Calculated properties

crystal; symmetry; system; theory; remark; result
surface reaction CH3CH(CH3)OH_ads → CH3CH(CH2)OH_ads + H_ads on Rh(111) with 3.0 × 10¹⁴ cm⁻² of preadsorbed CH2CHCH2; -; periodic surface cell of 1.01 square nanometres; harmonic transition-state theory on r²SCAN+rVV10//rev-vdW-DF2; "the same calculation in rev-vdW-DF2 missed its lab check on clean surfaces' barriers; the slab's lower magnetic state isn't used; may be too fast, as any rise to the separated fragments isn't counted"; "lg(k_fwd/s⁻¹) at 200 °C 5.4; lg(k_fwd/s⁻¹) at 300 °C 6.6; lg(k_fwd/s⁻¹) at 400 °C 7.4"
cubic ZnTe (zinc telluride); F-43m, No. 216; H interstitial at the Zn-core 30° Shockley partial dislocation, Burgers vector 1/6⟨112⟩, line along ⟨110⟩, glide plane (111), core structure: glide set, unreconstructed, one defect per 17.3 Å of line; HSE06 on r²SCAN geometries; "the same calculation in r2SCAN missed its lab check in Si; includes the potential of a charged line, which depends on the cell"; "defect–dislocation binding energy at midgap EF, q = -1 at the core and q = +1 in the bulk, positive for attraction 1.96 eV; segregation energy to the dislocation for charge state -1, sign chosen so that positive means attraction 2.00 eV"
low-cristobalite SiO2 (101) facet terminated by single silanols at 4.9/nm²; -; "surface O atom (bonded to Si, and to In of the adsorbate; 0.4 Å below the adsorbate-free surface's top heavy atom) beside the adsorbed product of the step O-InCl2* + Sb(SiMe3)3 → O-InCl(Sb(SiMe3)2)* + SiMe3Cl (earlier: InCl3 monomer binds at O-H and loses Cl as HCl), θ = 0.61 nm⁻²"; r²SCAN on r²SCAN+rVV10 geometries; "the product may have lower forms; less sure, as electrons probably drifted into a level that the hole pulls down"; Bader charge of O with the core hole (hole charge included) -0.85 e
tetragonal CuAl2 (copper dialuminide); I4/mcm, No. 140; Ru_Cu + C_i defect complex, θ phase, supercell of 96 sites, pair separation 3.92 Å, 1 common host neighbour, C coordinated by 4 Al; DFT-r2SCAN; "not checked against measurements; may not be converged with the k-mesh"; pair binding energy (positive when binding is favorable) 0.055 eV
a-Ga-Zn-O (cation ratio Ga:Zn = 5:1); -; "O atom (bonded to 1 Ga and 2 Zn; 3.90 Å from the defect) at interstitial H (charge +1; as a hydroxyl; nearest metals Ga at 2.4 Å, Ga at 2.5 Å, Ga at 2.5 Å, Zn at 3.0 Å and Ga at 3.1 Å)"; DFT-r2SCAN; "such values missed their lab check; a learned potential made the glass"; "¹⁷O quadrupole coupling C_Q (eQV_zz/h) 4.91 MHz; asymmetry parameter η of the electric field gradient tensor 0.74"
α-Al2O3; R-3c; Te on O's site, net spin 1 μB at charge -1 and 0 μB at charge -2; HISS; "one charge is never the lowest (negative U); such values missed their lab check"; "lattice relaxation energy in charge state -1, starting from the relaxed structure of charge state -2 2.00 eV; SHR in charge state -1, from the geometry of charge state -2 29; effective vibrational quantum ħΩ at charge -1 along the generalized coordinate Q between charge states -1 and -2 63 meV; lattice relaxation energy in charge state -2, starting from the relaxed structure of charge state -1 1.84 eV; SHR in charge state -2, from the geometry of charge state -1 25; effective vibrational quantum ħΩ at charge -2 along the generalized coordinate Q between charge states -1 and -2 66 meV"
zinc-blende gallium arsenide; -; selenium replacing arsenic complexed with oxygen replacing arsenic, charge +1, spin 1/2, about Cs symmetry, nucleus: Ga with 4 As at 2.44 to 2.46 Å, 4.09 Å from the atom with the most spin, mean of 2 alike; r²SCAN on HSE06 geometries; "this charge is never the stable one; the isotropic part lacks core polarization; in a test radical the isotropic part was over 25% off the all-electron value"; "isotropic hf interaction constant a of ⁶⁹Ga 89.1 MHz; dipolar hyperfine coupling T(⁶⁹Ga) (A∥ = A_iso + 2T) 6.77 MHz"
third intermediate in the aqueous cleavage of the Si-N bond of Si(NH2)2(OH)-N(SiH3)2 (a cluster model of silicon nitride) by two HF; -; "3 further explicit waters, etchant at 1 mol/L, its parts already together, associative path; at this point: adduct"; ωB97M-V/SMD//B3LYP-D4; -; "Si-N Wiberg bond order (bond to the leaving group) 0.60; net atomic charge of the silicon centre from intrinsic atomic orbitals 1.83 e; IAO charge on the leaving N -1.33 e"
gaseous Ir(EtCp)(CO); -; name: carbonyl(ethylcyclopentadienyl)iridium; G0W0@ωB97X-D3(BJ)//ωB97X-D3(BJ); "not checked against measurements; a ground state's spin is unsure"; "ionization energy of occupied level 19, counted from the highest, degenerate levels grouped 15.7 eV; ionization energy of occupied level 20, counted from the highest, degenerate levels grouped 15.9 eV; ionization energy of occupied level 21, counted from the highest, degenerate levels grouped 17.2 eV; ionization energy of occupied level 22, counted from the highest, degenerate levels grouped 18.1 eV; ionization energy of occupied level 23, counted from the highest, degenerate levels grouped 18.4 eV; ionization energy of occupied level 24, counted from the highest, degenerate levels grouped 18.5 eV"
β-gallium(III) oxide; -; indium replacing gallium complexed with calcium replacing gallium, charge +1, spin 1, on the Ga site with 6 O at a mean 2.00 Å and the Ga site with 6 O at a mean 2.00 Å, about C1 symmetry, nucleus: O with 2 Ga at 1.91 to 2.08 Å and 1 Ca at 2.32 Å, with the most spin; PBEsol on HSE06 geometries; -; "¹⁷O isotropic hyperfine coupling constant -12.2 MHz; ¹⁷O dipolar hyperfine coupling T (A∥ = a_iso + 2T) -39.1 MHz; eQV_zz/h at the ¹⁷O nucleus -7.26 MHz; net spin within the atom's Voronoi cell 0.538 electrons"
gaseous CoCp(thf); -; name: (cyclopentadienyl)(tetrahydrofuran)cobalt; G0W0@ωB97X-D3(BJ)//ωB97X-D3(BJ); not checked against measurements; "ionization energy of occupied level 13, counted from the highest, degenerate levels grouped 12.6 eV; ionization energy of occupied level 14, counted from the highest, degenerate levels grouped 12.8 eV; ionization energy of occupied level 15, counted from the highest, degenerate levels grouped 12.8 eV; ionization energy of occupied level 16, counted from the highest, degenerate levels grouped 12.9 eV; ionization energy of occupied level 17, counted from the highest, degenerate levels grouped 13.0 eV; ionization energy of occupied level 18, counted from the highest, degenerate levels grouped 13.4 eV"
orthorhombic Hf0.5Zr0.5O2 slab between the (111) surfaces of two TiN electrodes, with a further 5.6 O atoms per square nanometre; -; "Ti atom (bonded to 3 N at 2.08 to 2.09 Å and 2 O at 2.17 to 2.28 Å; 3.3 Å from the defect's centre; in the electrode's outer plane that the polarization points towards) at H on O's site (1.9 Å into the orthorhombic Hf0.5Zr0.5O2 from the electrode's outer plane that the polarization points towards) in a stack"; LAK ΔSCF on r²SCAN geometries; "atoms' shifts narrowly missed their lab check; one small model of the interface; the oxide has a head-to-head domain wall"; Ti 2p BE shift vs. the same atom without the defect -0.12 eV